Relaxed structures from a DFT study of Sb on As's site at the As core of the perfect 60° dislocation in GaAs (F-43m)

They can include metastable forms and reference structures, such as a clean host or a free molecule. Learned potentials proposed many of the starting structures, and made any amorphous part.

The defect in the dipole's cell (As287Ga288Sb, charge +1), relaxed in r2SCAN:
576
Lattice="18.9511 -19.7375 -0.8986 22.6495 19.7375 0.508 0 0 16.0337" pbc="T T T"
As 24.825 -0.432 -0.229
As 23.017 -3.707 0.009
Ga 18.34 -2.882 -0.009
Ga 25.323 -2.869 0.013
Ga 23.184 -6.171 0.138
As 16.109 -3.775 0.07
As 20.641 -16.861 0.209
Ga 23.019 -16.023 0.204
As 23.188 -13.557 0.234
Ga 25.551 -12.762 0.246
As 25.607 -10.271 0.228
Ga 20.931 -9.453 0.22
As 20.877 -6.992 0.159
As 27.958 -6.916 0.204
Ga 16.277 -6.211 0.214
As 30.338 -3.434 0.188
Ga 16.121 -16.038 0.267
As 16.277 -13.584 0.327
Ga 18.581 -12.743 0.264
As 18.627 -10.288 0.265
Ga 27.953 -9.435 0.268
Ga 30.301 -5.991 0.271
Ga 14.072 -9.486 0.384
As 14.016 -7.065 0.386
Ga 11.648 -3.02 0.415
As 11.137 -0.645 0.389
As 11.788 -10.293 0.512
Ga 32.877 -2.74 0.494
Ga 9.477 -6.37 0.621
As 7.164 -7.05 0.726
As 9.472 -3.987 0.749
As 40.426 -0.436 0.664
As 33.503 -0.319 0.739
Ga 35.912 0.443 0.693
As 36.46 2.866 0.838
Ga 5.17 -2.856 0.876
Ga 1.196 0.441 1.047
Ga 32.14 3.968 1.008
Ga 34.446 7.04 0.961
As 5.706 -0.44 1.072
Ga 8.13 0.326 1.065
As 8.778 2.75 1.117
As 29.904 3.109 1.146
As 32.133 6.356 1.062
Ga 11.269 3.488 1.16
As 11.3 6.028 1.227
Ga 27.565 7.075 1.242
Ga 29.817 10.28 1.165
Ga 13.652 6.925 1.321
As 13.657 9.447 1.273
As 27.524 9.495 1.258
Ga 16.003 10.274 1.347
Ga 25.333 13.589 1.34
As 16.28 2.834 1.45
Ga 25.45 3.743 1.415
As 18.41 6.153 1.407
As 25.316 6.188 1.354
Ga 20.714 6.983 1.402
As 20.672 9.446 1.375
Ga 22.976 10.282 1.35
As 23.029 12.739 1.38
As 16.064 12.762 1.353
Ga 18.425 13.558 1.395
As 25.504 16.041 1.42
As 14.463 -0.587 1.52
As 23.215 2.86 1.506
Ga 18.576 3.685 1.481
As 18.622 16.022 1.458
Ga 20.996 16.864 1.465
As 21.366 -0.44 1.749
Ga 16.677 0.38 1.67
Ga 23.624 0.421 1.732
As 28.274 -0.359 1.773
As 19.52 -3.717 2.02
Ga 21.798 -2.881 1.983
As 26.605 -3.655 2.061
Ga 14.948 -2.959 2.054
Ga 28.95 -2.771 2.12
Ga 30.27 0.901 2.066
Ga 19.533 -16.024 2.221
Ga 22.04 -12.733 2.239
As 22.095 -10.267 2.227
Ga 24.425 -9.451 2.222
As 17.425 -7.019 2.225
As 24.39 -6.975 2.158
Ga 19.703 -6.172 2.155
Ga 26.717 -6.134 2.184
As 17.198 -16.885 2.259
As 19.71 -13.565 2.262
Ga 15.183 -12.733 2.345
As 29.117 -10.314 2.291
Ga 17.488 -9.464 2.274
As 31.477 -6.886 2.306
As 15.203 -10.299 2.374
Ga 12.874 -6.274 2.407
As 12.753 -3.864 2.397
Ga 10.641 -9.526 2.539
Ga 33.854 -6.122 2.453
As 34.015 -3.637 2.505
As 10.615 -7.129 2.598
Ga 36.451 -2.863 2.568
As 36.969 -0.432 2.687
Ga 39.35 0.419 2.677
Ga 6.075 -6.209 2.754
Ga 8.46 -3.093 2.793
Ga 32.571 0.729 2.786
As 6.158 -3.778 2.857
Ga 35.462 3.788 2.861
As 35.541 6.209 2.945
As 2.27 -0.414 3.046
As 33.172 3.084 2.982
As 9.055 -0.729 3.097
Ga 4.647 0.437 3.075
As 5.197 2.865 3.106
Ga 7.641 3.629 3.137
Ga 30.998 7.114 3.089
As 30.966 9.514 3.147
Ga 28.765 3.903 3.167
As 7.754 6.118 3.159
As 28.719 6.31 3.229
Ga 10.133 6.893 3.23
Sb 12.653 2.688 3.293
As 24.114 9.456 3.348
Ga 12.487 10.32 3.257
Ga 26.395 10.305 3.278
As 26.426 12.741 3.328
Ga 13.194 0.093 3.447
As 26.601 2.913 3.425
Ga 15.097 3.682 3.43
As 14.901 6.154 3.354
As 21.884 6.16 3.413
Ga 17.223 6.991 3.397
Ga 24.163 7.007 3.362
As 17.19 9.462 3.361
Ga 19.517 10.274 3.38
As 19.577 12.737 3.397
Ga 21.905 13.568 3.393
Ga 24.434 16.891 3.44
As 19.771 2.858 3.522
Ga 22.045 3.703 3.495
As 22.1 16.026 3.46
As 17.904 -0.448 3.718
Ga 20.165 0.412 3.712
Ga 27.046 0.497 3.725
As 24.824 -0.432 3.78
As 23.016 -3.707 4.017
Ga 18.339 -2.883 4.002
Ga 25.323 -2.869 4.021
Ga 23.184 -6.171 4.147
As 16.102 -3.762 4.091
As 20.64 -16.861 4.218
Ga 23.018 -16.023 4.214
As 23.188 -13.557 4.243
As 25.607 -10.271 4.237
Ga 20.93 -9.453 4.229
As 20.876 -6.991 4.168
As 27.958 -6.916 4.212
Ga 16.273 -6.201 4.229
As 30.337 -3.434 4.196
Ga 16.121 -16.038 4.275
As 16.277 -13.584 4.336
Ga 25.551 -12.762 4.261
Ga 18.581 -12.743 4.273
As 18.627 -10.288 4.274
Ga 27.953 -9.435 4.276
Ga 30.301 -5.991 4.279
Ga 14.073 -9.486 4.393
As 14.015 -7.064 4.396
Ga 11.636 -3.055 4.427
As 11.141 -0.687 4.405
As 11.787 -10.292 4.521
Ga 32.876 -2.74 4.502
Ga 9.47 -6.385 4.629
As 7.157 -7.058 4.734
As 40.426 -0.436 4.673
As 33.501 -0.319 4.747
Ga 35.911 0.443 4.702
As 9.458 -4.006 4.755
As 36.459 2.866 4.847
Ga 5.171 -2.856 4.886
Ga 32.14 3.969 5.016
Ga 34.446 7.041 4.97
As 5.708 -0.439 5.081
Ga 8.132 0.329 5.079
Ga 1.196 0.441 5.056
As 32.133 6.356 5.071
As 8.78 2.751 5.166
As 29.904 3.109 5.154
Ga 29.813 10.274 5.173
As 11.3 6.028 5.274
Ga 13.653 6.925 5.336
Ga 27.563 7.072 5.25
As 13.657 9.447 5.283
As 27.521 9.492 5.267
Ga 25.333 13.589 5.349
Ga 11.274 3.49 5.363
Ga 25.45 3.742 5.423
As 18.411 6.156 5.416
As 25.314 6.186 5.363
Ga 20.716 6.985 5.413
As 20.672 9.447 5.384
Ga 16.003 10.274 5.357
Ga 22.976 10.282 5.36
As 23.03 12.739 5.389
As 16.064 12.762 5.362
Ga 18.425 13.558 5.405
As 25.505 16.041 5.43
As 16.282 2.841 5.489
As 23.214 2.86 5.515
Ga 18.578 3.69 5.513
As 18.622 16.022 5.467
Ga 20.996 16.864 5.474
As 14.467 -0.561 5.579
Ga 16.691 0.388 5.676
Ga 23.623 0.421 5.742
As 21.366 -0.44 5.758
As 28.274 -0.358 5.782
As 19.521 -3.716 6.029
Ga 21.798 -2.881 5.991
As 26.605 -3.654 6.069
Ga 14.939 -2.944 6.084
Ga 28.95 -2.771 6.129
Ga 30.27 0.902 6.075
Ga 19.532 -16.024 6.229
Ga 22.039 -12.733 6.248
As 22.094 -10.267 6.236
Ga 24.424 -9.451 6.231
As 17.424 -7.017 6.234
As 24.39 -6.974 6.167
Ga 19.702 -6.172 6.164
Ga 26.717 -6.134 6.192
As 17.197 -16.885 6.267
As 19.71 -13.565 6.271
As 29.114 -10.301 6.306
Ga 17.487 -9.463 6.283
As 31.477 -6.883 6.315
Ga 15.183 -12.732 6.353
As 15.202 -10.298 6.383
Ga 12.875 -6.277 6.42
As 12.753 -3.867 6.409
Ga 10.641 -9.526 6.548
Ga 33.854 -6.121 6.462
As 34.015 -3.636 6.514
As 10.615 -7.129 6.607
Ga 36.451 -2.863 6.577
As 36.969 -0.432 6.695
Ga 39.35 0.419 6.685
Ga 6.075 -6.209 6.763
Ga 8.462 -3.098 6.801
Ga 32.571 0.729 6.795
As 6.159 -3.778 6.866
Ga 35.462 3.788 6.869
As 33.172 3.084 6.99
As 35.541 6.209 6.953
As 9.047 -0.73 7.104
As 2.269 -0.415 7.055
Ga 4.646 0.436 7.085
As 5.185 2.866 7.121
Ga 30.998 7.114 7.098
Ga 7.622 3.627 7.159
Ga 28.765 3.904 7.176
As 7.754 6.119 7.173
As 28.719 6.31 7.237
Ga 10.13 6.915 7.25
As 30.966 9.514 7.156
As 12.659 2.714 7.339
Ga 12.488 10.324 7.266
Ga 26.396 10.305 7.287
As 26.427 12.741 7.337
Ga 13.139 0.242 7.437
As 26.601 2.913 7.434
Ga 14.986 3.642 7.434
As 14.88 6.126 7.364
As 21.886 6.161 7.422
Ga 17.209 6.968 7.405
Ga 24.164 7.007 7.371
As 17.18 9.445 7.369
As 24.114 9.456 7.357
Ga 19.51 10.264 7.388
As 19.573 12.73 7.406
Ga 21.902 13.564 7.402
Ga 24.433 16.889 7.448
As 19.78 2.858 7.539
Ga 22.051 3.705 7.507
As 22.098 16.023 7.469
As 17.904 -0.444 7.731
Ga 20.166 0.41 7.724
Ga 27.046 0.497 7.734
As 24.824 -0.431 7.789
As 23.016 -3.706 8.026
Ga 18.34 -2.879 8.011
Ga 25.323 -2.868 8.029
As 16.104 -3.76 8.104
As 20.636 -16.861 8.228
Ga 23.011 -16.023 8.227
As 25.606 -10.269 8.246
Ga 20.93 -9.452 8.237
As 20.876 -6.991 8.177
As 27.957 -6.912 8.222
Ga 16.273 -6.2 8.239
Ga 23.183 -6.17 8.155
As 30.338 -3.433 8.205
Ga 16.12 -16.038 8.283
As 16.276 -13.584 8.344
As 23.186 -13.556 8.253
Ga 25.55 -12.76 8.269
Ga 18.58 -12.743 8.281
As 18.626 -10.287 8.283
Ga 27.95 -9.428 8.289
Ga 30.301 -5.989 8.288
Ga 14.073 -9.486 8.403
As 14.016 -7.065 8.408
Ga 11.646 -3.023 8.428
As 11.136 -0.65 8.4
As 11.788 -10.292 8.53
Ga 32.877 -2.739 8.511
Ga 9.477 -6.372 8.638
As 7.163 -7.051 8.743
As 40.425 -0.437 8.681
Ga 35.912 0.443 8.71
As 9.472 -3.99 8.764
As 33.502 -0.318 8.755
Ga 5.171 -2.856 8.894
As 36.459 2.866 8.855
Ga 32.141 3.969 9.025
Ga 34.447 7.041 8.978
As 5.708 -0.44 9.09
Ga 8.133 0.334 9.085
Ga 1.195 0.44 9.064
As 32.133 6.356 9.08
As 8.816 2.747 9.154
As 29.905 3.109 9.162
Ga 29.817 10.279 9.182
Ga 11.356 3.457 9.296
As 11.311 6.01 9.266
Ga 13.648 6.926 9.343
Ga 27.565 7.075 9.259
As 13.657 9.447 9.291
As 27.524 9.495 9.276
Ga 25.452 3.743 9.433
As 18.406 6.153 9.425
As 25.316 6.188 9.372
Ga 20.712 6.982 9.421
As 20.67 9.444 9.393
Ga 16.002 10.272 9.365
Ga 22.974 10.281 9.368
As 23.029 12.738 9.397
As 16.064 12.76 9.37
Ga 18.424 13.556 9.413
Ga 25.332 13.588 9.357
As 25.505 16.04 9.438
As 16.254 2.836 9.48
As 23.218 2.86 9.526
Ga 18.557 3.687 9.51
As 18.622 16.021 9.475
Ga 20.995 16.863 9.482
As 14.445 -0.541 9.559
Ga 16.676 0.388 9.685
As 21.367 -0.44 9.768
As 28.275 -0.358 9.79
Ga 23.625 0.421 9.751
As 19.521 -3.715 10.038
Ga 21.798 -2.881 10
As 26.605 -3.651 10.078
Ga 14.932 -2.926 10.084
Ga 28.951 -2.77 10.137
Ga 30.271 0.902 10.083
Ga 19.528 -16.024 10.237
As 22.094 -10.266 10.243
Ga 24.423 -9.449 10.239
As 17.425 -7.016 10.243
As 24.39 -6.973 10.175
Ga 19.703 -6.171 10.173
Ga 26.716 -6.13 10.201
As 17.194 -16.885 10.276
As 19.709 -13.566 10.278
Ga 22.037 -12.732 10.256
As 29.116 -10.311 10.308
Ga 17.488 -9.463 10.292
As 31.476 -6.885 10.323
Ga 15.183 -12.732 10.362
As 15.203 -10.298 10.393
Ga 12.874 -6.267 10.427
As 12.749 -3.854 10.414
Ga 33.854 -6.122 10.47
As 34.015 -3.637 10.522
Ga 10.643 -9.523 10.556
As 10.617 -7.125 10.615
Ga 36.45 -2.864 10.585
As 36.968 -0.433 10.704
Ga 39.349 0.418 10.693
Ga 6.076 -6.208 10.771
Ga 8.463 -3.093 10.809
Ga 32.572 0.729 10.803
As 6.161 -3.777 10.874
Ga 35.463 3.788 10.878
As 33.172 3.084 10.999
As 35.542 6.21 10.962
As 9.048 -0.726 11.112
As 2.27 -0.415 11.063
Ga 4.647 0.438 11.091
As 5.197 2.865 11.122
Ga 30.999 7.115 11.107
Ga 7.646 3.623 11.151
Ga 28.767 3.904 11.184
As 7.757 6.116 11.176
As 28.721 6.311 11.246
Ga 10.136 6.898 11.247
As 30.967 9.516 11.164
As 12.668 2.708 11.32
Ga 12.486 10.322 11.274
Ga 26.395 10.305 11.295
As 26.427 12.741 11.345
Ga 13.146 0.238 11.441
As 26.605 2.913 11.442
Ga 14.988 3.638 11.44
As 14.878 6.124 11.37
As 21.884 6.16 11.43
Ga 17.206 6.966 11.415
Ga 24.163 7.007 11.379
As 17.18 9.444 11.378
As 24.114 9.456 11.365
Ga 19.509 10.263 11.397
As 19.572 12.729 11.415
Ga 21.901 13.564 11.41
As 19.767 2.858 11.539
Ga 22.043 3.703 11.512
As 22.098 16.023 11.477
Ga 24.433 16.889 11.457
As 17.898 -0.445 11.736
Ga 20.161 0.411 11.73
Ga 27.048 0.497 11.743
As 24.826 -0.432 11.797
As 23.018 -3.707 12.034
Ga 18.338 -2.879 12.019
Ga 25.324 -2.868 12.038
As 16.099 -3.754 12.106
As 20.637 -16.861 12.233
Ga 23.013 -16.023 12.225
Ga 20.931 -9.453 12.245
As 20.878 -6.991 12.185
As 27.957 -6.912 12.227
Ga 16.271 -6.196 12.245
Ga 23.184 -6.171 12.163
As 30.338 -3.433 12.213
Ga 16.12 -16.039 12.293
As 23.186 -13.556 12.258
Ga 25.55 -12.76 12.272
Ga 18.581 -12.745 12.289
As 18.628 -10.29 12.289
As 25.606 -10.269 12.252
Ga 27.95 -9.428 12.289
Ga 30.301 -5.989 12.295
As 16.277 -13.585 12.353
Ga 14.073 -9.483 12.411
As 14.015 -7.06 12.414
Ga 11.646 -3.017 12.438
As 11.139 -0.643 12.408
As 11.788 -10.29 12.538
Ga 32.876 -2.739 12.519
Ga 9.478 -6.37 12.646
As 40.425 -0.437 12.689
Ga 35.911 0.443 12.719
As 7.164 -7.05 12.751
As 9.473 -3.988 12.772
As 33.501 -0.319 12.764
Ga 5.172 -2.856 12.902
As 36.459 2.866 12.864
Ga 32.141 3.969 13.034
Ga 34.447 7.042 12.987
As 5.709 -0.439 13.097
Ga 8.133 0.335 13.093
Ga 1.195 0.44 13.071
As 32.133 6.357 13.088
As 8.815 2.748 13.159
As 29.906 3.11 13.172
Ga 29.817 10.28 13.19
Ga 11.355 3.458 13.27
As 11.31 6.01 13.27
Ga 13.648 6.926 13.349
Ga 27.565 7.075 13.267
As 13.657 9.447 13.298
As 27.525 9.495 13.284
Ga 25.453 3.743 13.438
As 18.406 6.152 13.433
As 25.316 6.188 13.379
Ga 20.712 6.982 13.429
As 20.67 9.444 13.401
Ga 16.002 10.271 13.373
Ga 22.974 10.281 13.376
As 23.029 12.738 13.405
As 16.064 12.76 13.379
Ga 18.424 13.556 13.421
Ga 25.333 13.589 13.365
As 25.505 16.041 13.446
As 16.252 2.835 13.489
As 23.218 2.86 13.528
Ga 18.556 3.686 13.518
As 18.621 16.021 13.483
Ga 20.995 16.863 13.49
As 14.446 -0.543 13.568
Ga 16.677 0.387 13.695
As 21.366 -0.441 13.773
As 28.275 -0.358 13.799
Ga 23.624 0.421 13.758
As 19.522 -3.717 14.044
Ga 21.799 -2.881 14.007
As 26.605 -3.654 14.087
Ga 14.933 -2.93 14.093
Ga 28.951 -2.771 14.146
Ga 30.27 0.902 14.092
Ga 19.533 -16.024 14.246
Ga 24.425 -9.451 14.247
As 17.427 -7.022 14.244
As 24.391 -6.975 14.184
Ga 19.704 -6.172 14.18
Ga 26.717 -6.134 14.209
As 17.198 -16.885 14.284
As 19.71 -13.566 14.287
Ga 22.039 -12.733 14.263
As 22.095 -10.267 14.252
As 29.114 -10.301 14.31
Ga 17.489 -9.467 14.297
As 31.477 -6.883 14.331
Ga 15.183 -12.733 14.37
As 15.203 -10.299 14.399
Ga 12.875 -6.267 14.436
As 12.749 -3.854 14.423
Ga 33.854 -6.121 14.477
As 34.015 -3.636 14.53
Ga 10.642 -9.522 14.565
As 10.616 -7.124 14.624
Ga 36.451 -2.863 14.593
As 36.969 -0.432 14.712
Ga 39.35 0.419 14.702
Ga 6.076 -6.207 14.779
Ga 8.464 -3.094 14.818
Ga 32.571 0.729 14.812
As 6.161 -3.776 14.882
Ga 35.462 3.787 14.887
As 33.172 3.084 15.007
As 35.541 6.209 14.97
As 9.05 -0.727 15.119
As 2.269 -0.415 15.07
Ga 4.646 0.436 15.098
As 5.187 2.866 15.125
Ga 7.624 3.627 15.145
Ga 30.999 7.115 15.115
Ga 28.765 3.905 15.193
As 7.754 6.119 15.18
Ga 10.13 6.915 15.245
As 30.967 9.516 15.172
As 12.655 2.714 15.297
As 28.72 6.311 15.254
Ga 12.488 10.323 15.281
Ga 26.396 10.306 15.303
Ga 13.134 0.239 15.441
Ga 14.983 3.64 15.447
As 14.879 6.125 15.376
As 21.886 6.16 15.437
Ga 17.208 6.966 15.424
Ga 24.164 7.007 15.387
As 17.18 9.444 15.386
As 24.115 9.457 15.373
Ga 19.509 10.264 15.405
As 19.572 12.73 15.423
As 26.428 12.742 15.353
Ga 21.901 13.564 15.418
As 19.78 2.856 15.539
As 26.601 2.914 15.45
Ga 22.051 3.704 15.516
As 22.098 16.023 15.485
Ga 24.433 16.889 15.464
As 17.902 -0.447 15.745
Ga 20.163 0.409 15.736
Ga 27.046 0.497 15.751
